r²SCAN + SOC gives holes in AgInZrS4 (Imma) (remark: The undoped crystal's own electrons and holes change the coefficient by 10 μV/K or more up to 10¹⁸ per cm³ at 900 K, and the second set's often at heavier doping and lower temperature too. Those values hang on the gap, and on giving electrons and holes the same relaxation time. r2SCAN usually makes a gap too narrow. HSE06 gives these bands a gap of 1.45 eV) a Seebeck coefficient at 600 K (doping 1e+18 per cm³) of 724 μV/K, a Seebeck coefficient at 600 K (doping 1e+19 per cm³) of 527 μV/K, a Seebeck coefficient at 600 K (doping 1e+20 per cm³) of 332 μV/K and a Seebeck coefficient at 600 K (doping 1e+21 per cm³) of 150 μV/K. r²SCAN + SOC gives electrons in MgP2 (Cmce) a Seebeck coefficient at 600 K (doping 1e+18 per cm³) of -398 μV/K, a Seebeck coefficient at 600 K (doping 1e+19 per cm³) of -214 μV/K and a Seebeck coefficient at 600 K (doping 1e+20 per cm³) of -115 μV/K. r²SCAN + SOC gives electron transport in cooperite (PtS) (remark: The undoped crystal's own electrons and holes change the coefficient by 10 μV/K or more up to 10¹⁸ per cm³ at 600 K and up to 10¹⁹ at 900 K, and the second set's often at heavier doping and lower temperature too. Those values hang on the gap, and on giving electrons and holes the same relaxation time. r2SCAN usually makes a gap too narrow. HSE06 gives these bands a gap of 1.48 eV) a Seebeck coefficient at 600 K (doping 1e+18 per cm³) of -642 μV/K, a Seebeck coefficient at 600 K (doping 1e+19 per cm³) of -466 μV/K, a Seebeck coefficient at 600 K (doping 1e+20 per cm³) of -270 μV/K and a Seebeck coefficient at 600 K (doping 1e+21 per cm³) of -97 μV/K. HSE06 + SOC gives holes in strontium magnesium arsenide Sr$_2$Mg$_2$As$_3$ (C2/m, No. 12) a Seebeck coefficient at 600 K (doping 1e+18 per cm³) of 572 μV/K, a Seebeck coefficient at 600 K (doping 1e+19 per cm³) of 374 μV/K, a Seebeck coefficient at 600 K (doping 1e+20 per cm³) of 183 μV/K and a Seebeck coefficient at 600 K (doping 1e+21 per cm³) of 22 μV/K. r²SCAN + SOC gives holes in intermetallic BaSn (Cmcm, No. 63) (remark: The undoped crystal's own electrons and holes change the coefficient by 10 μV/K or more up to 10²⁰ per cm³ at 300 K, up to 10²⁰ at 600 K and up to 10²¹ at 900 K, and the second set's often at heavier doping and lower temperature too. Those values, of which some even have their sign reversed, hang on the overlap, and on giving electrons and holes the same relaxation time. r2SCAN can close a real gap. HSE06 gives these bands no gap) a Seebeck coefficient at 600 K (doping 1e+18 per cm³) of -8 μV/K, a Seebeck coefficient at 600 K (doping 1e+19 per cm³) of -8 μV/K, a Seebeck coefficient at 600 K (doping 1e+20 per cm³) of -5 μV/K and a Seebeck coefficient at 600 K (doping 1e+21 per cm³) of 11 μV/K. HSE06 + SOC gives holes in CaTaO$_2$N (Pmc2$_1$, No. 26) a Seebeck coefficient at 600 K (doping 1e+18 per cm³) of 708 μV/K, a Seebeck coefficient at 600 K (doping 1e+19 per cm³) of 509 μV/K, a Seebeck coefficient at 600 K (doping 1e+20 per cm³) of 310 μV/K and a Seebeck coefficient at 600 K (doping 1e+21 per cm³) of 109 μV/K. HSE06 + SOC gives electron transport in Sr$_5$OS$_4$ (I4, No. 79) a Seebeck coefficient at 600 K (doping 1e+18 per cm³) of -600 μV/K, a Seebeck coefficient at 600 K (doping 1e+19 per cm³) of -402 μV/K, a Seebeck coefficient at 600 K (doping 1e+20 per cm³) of -211 μV/K and a Seebeck coefficient at 600 K (doping 1e+21 per cm³) of -58 μV/K. HSE06 + SOC predicts that electron transport in strontium magnesium copper antimonide Sr$_3$Mg$_2$Cu$_2$Sb$_4$ (P-3m1, No. 164) has a Seebeck coefficient at 600 K (doping 1e+18 per cm³) of -585 μV/K, a Seebeck coefficient at 600 K (doping 1e+19 per cm³) of -416 μV/K, a Seebeck coefficient at 600 K (doping 1e+20 per cm³) of -228 μV/K and a Seebeck coefficient at 600 K (doping 1e+21 per cm³) of -95 μV/K. HSE06 + SOC predicts that electron transport in lead tantalum fluoride PbTaF$_7$ (P2$_1$/m, No. 11) has a Seebeck coefficient at 600 K (doping 1e+18 per cm³) of -698 μV/K, a Seebeck coefficient at 600 K (doping 1e+19 per cm³) of -500 μV/K, a Seebeck coefficient at 600 K (doping 1e+20 per cm³) of -304 μV/K and a Seebeck coefficient at 600 K (doping 1e+21 per cm³) of -122 μV/K. HSE06 + SOC predicts that holes in aluminum fluoride AlF$_3$ (Im-3, No. 204) (remark: The holes are so heavy that they may hop rather than move in bands, which the calculation assumes) has a Seebeck coefficient at 600 K (doping 1e+18 per cm³) of 878 μV/K, a Seebeck coefficient at 600 K (doping 1e+19 per cm³) of 679 μV/K, a Seebeck coefficient at 600 K (doping 1e+20 per cm³) of 481 μV/K and a Seebeck coefficient at 600 K (doping 1e+21 per cm³) of 282 μV/K. r²SCAN + SOC predicts that electrons in Bi2MgTe4 (R-3m) (remark: The undoped crystal's own electrons and holes change the coefficient by 10 μV/K or more up to 10¹⁹ per cm³ at 600 K and up to 10¹⁹ at 900 K, and the second set's often at heavier doping and lower temperature too. Those values hang on the gap, and on giving electrons and holes the same relaxation time. r2SCAN usually makes a gap too narrow. HSE06 gives these bands a gap of 0.32 eV) has a Seebeck coefficient at 600 K (doping 1e+18 per cm³) of -150 μV/K, a Seebeck coefficient at 600 K (doping 1e+19 per cm³) of -231 μV/K and a Seebeck coefficient at 600 K (doping 1e+20 per cm³) of -112 μV/K. HSE06 + SOC predicts that holes in RbGeBr$_3$ (Pna2$_1$, No. 33) has a Seebeck coefficient at 600 K (doping 1e+18 per cm³) of 441 μV/K, a Seebeck coefficient at 600 K (doping 1e+19 per cm³) of 249 μV/K and a Seebeck coefficient at 600 K (doping 1e+20 per cm³) of 95 μV/K. HSE06 + SOC gives holes in calcium bismuth tin oxide CaBi$_2$SnO$_6$ (R3, No. 146) (remark: The holes are so heavy that they may hop rather than move in bands, which the calculation assumes) a Seebeck coefficient at 600 K (doping 1e+18 per cm³) of 826 μV/K, a Seebeck coefficient at 600 K (doping 1e+19 per cm³) of 628 μV/K, a Seebeck coefficient at 600 K (doping 1e+20 per cm³) of 429 μV/K and a Seebeck coefficient at 600 K (doping 1e+21 per cm³) of 228 μV/K. r²SCAN + SOC predicts that electron transport in aluminum vanadium molybdenum oxide AlVMoO$_7$ (Pnma, No. 62) has a Seebeck coefficient at 600 K (doping 1e+18 per cm³) of -751 μV/K, a Seebeck coefficient at 600 K (doping 1e+19 per cm³) of -553 μV/K, a Seebeck coefficient at 600 K (doping 1e+20 per cm³) of -353 μV/K and a Seebeck coefficient at 600 K (doping 1e+21 per cm³) of -145 μV/K. HSE06 + SOC predicts that holes in calcium bismuth oxide CaBiO$_3$ (R3, No. 146) has a Seebeck coefficient at 600 K (doping 1e+18 per cm³) of 753 μV/K, a Seebeck coefficient at 600 K (doping 1e+19 per cm³) of 555 μV/K, a Seebeck coefficient at 600 K (doping 1e+20 per cm³) of 356 μV/K and a Seebeck coefficient at 600 K (doping 1e+21 per cm³) of 156 μV/K. r²SCAN + SOC gives holes in Y$_3$ONS$_2$ (C2/m, No. 12) a Seebeck coefficient at 600 K (doping 1e+18 per cm³) of 652 μV/K, a Seebeck coefficient at 600 K (doping 1e+19 per cm³) of 454 μV/K, a Seebeck coefficient at 600 K (doping 1e+20 per cm³) of 260 μV/K and a Seebeck coefficient at 600 K (doping 1e+21 per cm³) of 101 μV/K.